DFT results

Formula & Symmetry & System & Method & Result \\
\hline
PbIrTe4 & P2/m & - & rVV10 & calculated band-gap energy 0.00 eV \\
R-niobium pentoxide & - & -2% (010) biaxial strain & TASK & harmonic average of the effective mass of holes over crystal directions 1.942 m0 \\
CoPdAs & P4/nmm & - & WC & DOS near E_F (about ±0.2 eV) 0.219 states/eV per atom \\
AlHfMg2 & P4/mmm & - & MACE-MPA-0 (machine-learned potential) & compression modulus 67 GPa \\